TiHfCa₃O₇ (No. 107) by MACE-MPA-0 (machine-learned potential) → volume 13.3 Å³ per atom
Zn₅S₃Se₂ (No. 160) by PET-MAD-S 1.6 (machine-learned potential) → energy of formation -0.95 eV per atom
In₄TeSe₂S (No. 156) by PET-MAD-S 1.6+D3(BJ) (machine-learned potential) (remark: without LO-TO splitting) → top optical phonon 263 cm⁻¹
Zn4S2SeTe (P3m1) by PET-OMat-S (machine-learned potential) → energy of formation -0.65 eV per atom
Cd₄MgS₅ (No. 119) by DFT-PBE (remark: doubtful: it includes the strain energy of another functional's geometry) → energy of formation -0.82 eV per atom
SnSiGe2 (P3m1) by optB86b-vdW (remark: doubtful: it includes the strain energy of another functional's geometry) → energy of formation 0.10 eV per atom
PbSrNa₂S₄ (No. 121) by PBEsol+D3(BJ) → calculated band gap 1.62 eV
MoReS3Se (P3m1) by r2SCAN+rVV10 → net moment 0.14 μB per atom
Al₂GaSb₃ (No. 156), at 2 GPa by PW91 → calculated smallest direct gap 0.647 eV
B2 RuAl (No. 221) by SCAN → density of states within about 0.2 eV of the Fermi level 0.735 states/eV per atom, mean Fermi velocity 5.982 10⁵ m/s
In₂AgCoBa (No. 107) by DFT-PBEsol (remark: doubtful) → net moment 0.07 μB per atom
Cs2KInI6 (Fm-3m) by DFT-PBEsol → volume 46.8 Å³ per atom
PtSSe, 2D slab, +1.5% biaxial strain in its plane by DFT-r2SCAN → ionization potential 6.17 eV
AlZr (No. 123), +0.8% uniaxial strain along [001] by EAM (force field) → energy relative to the unstrained cell 0.098 meV/atom, uniaxial stress, positive in tension 0.193 GPa
V₂NbTaO₁₀ (No. 75), +1.12% shear strain between [100] and [001] by DFT-PBE → calculated band gap 1.70 eV
Ca₂H₃PO₆ (No. 189), +3.6% uniaxial strain along [0001], other dimensions held by DFT-PBEsol → energy relative to the unstrained cell 3.832 meV/atom, uniaxial stress, positive in tension 3.784 GPa
TiLaAsO₆ (No. 149) by SevenNet-l3i5 (machine-learned potential) → elastic constant C44 49.96 GPa, Poisson's ratio (Hill average) 0.327, longitudinal speed of sound in a polycrystal 6.361 km/s, transverse speed of sound in a polycrystal 3.223 km/s, elastic Debye temperature 458.1 K
L12 PtPd3 (Pm-3m) by DFT-PBE → density 13.94 g/cm³, mean distance to the nearest neighbour 2.788 Å, lattice constant a 3.942 Å, mean distance from the Pt site to its 12 nearest neighbours 2.788 Å
Zn₅Ge₃O₈ (No. 8) by DFT-r2SCAN → density of states within about 0.4 eV of the Fermi level 0.056 states/eV per atom
SnC (No. 186) by DFT (LDA) (remark: doubtful: it includes the strain energy of another functional's geometry) → energy of formation 0.84 eV per atom
Mn5In3O14 (P31m) by PBE+U → volume 14.0 Å³ per atom
TaWMoN3 (P3m1), -1% biaxial strain in the (0001) plane by PET-MAD-S 1.6 (machine-learned potential) → volume 10.2 Å³ per atom
InGa5Te5Se, sheet by HSE06@PBE (remark: doubtful) → ionization potential 5.59 eV
TaZrSi₂ (No. 47), at 4 GPa by DFT-PBE → density of states within about 0.2 eV of the Fermi level 0.527 states/eV per atom